| Crystal | Symmetry | System | Theory | Remark | Work function [eV] |
|---|---|---|---|---|---|
| W3Al8 intermetallic | - | (100) film, ~13 Å slab cut parallel to {320} of the tetragonal parent structure, with Cu occupying the outermost Al sites | DFT-PBEsol | - | 4.4 |
| TiTa2Nb2 | C2/m | (100) surface, 20.0 Å film | HISS | - | 3.8 |
| tetragonal Nb2MoGa2 intermetallic | P4/mbm, No. 127 | (101) surface plane, film thickness 7.8 Å | HISS | - | 4.0 |
| orthorhombic Co2 Ge1 Ni2 Si3(110) | Fmm2, No. 42 | film thickness 11.0 Å | DFT (r2SCAN) | doubtful | 4.9 |
| tetragonal lanthanum antimonide La2Sb(100) | I4/mmm, No. 139 | film thickness 9.1 Å | DFT (r2SCAN) | - | 2.8 |
| tetragonal Ag2ZnIn intermetallic | I4/mmm, No. 139 | (100) surface plane, film thickness 6.2 Å | DFT-PBEsol | - | 4.4 |
| trigonal barium gallium germanide BaGa2Ge2(10-11) | P-3m1, No. 164 | film thickness 10.0 Å | DFT (LDA) | doubtful | 3.3 |
| Au5CuBi4 intermetallic | - | (110) film, ≈12 Å thick, Bi → Sb substitution at the outermost Bi sites | DFT (r2SCAN) | - | 4.6 |
| tetragonal Fe4Ir intermetallic | I4/m, No. 87 | (110) surface plane, film thickness 9.1 Å | hybrid DFT (HSE06) | - | 3.6 |
| orthorhombic V3CrMn intermetallic | Cmcm, No. 63 | (001) surface plane, film thickness 8.1 Å | DFT-PBEsol | - | 4.8 |
| trigonal Nb4W3Mo2 intermetallic | P-3m1, No. 164 | (10-10) surface plane, film thickness 3.9 Å | hybrid DFT (HSE06) | - | 4.1 |
| Ti2Co | - | (001) film, about 10 Å thick ({100} on the underlying cubic axes), with Nb for the outermost Ti | WC | doubtful | 4.8 |
| CaYPd4Al2 | P-6m2 | (11-20) surface, 6.5 Å film | DFT-PBEsol | - | 3.8 |
| CaRhBi2 | P4/nmm | (100) surface, 6.8 Å film | DFT (r2SCAN) | - | 3.7 |
| SrCaRhGa | R3m | (11-20) surface, 6.4 Å film | DFT-PBEsol | - | 3.1 |
| orthorhombic V3Al intermetallic | Cmmm, No. 65 | (010) surface plane, film thickness 8.5 Å | WC | - | 4.6 |